Calculated properties

formula, symmetry, theory, ΔH_f [eV per atom]
Y8CTe3Se3, "R-3m, rhombohedral", r²SCAN+rVV10, -1.51
VFe4Ge, C2/m, DFT-r2SCAN, -0.07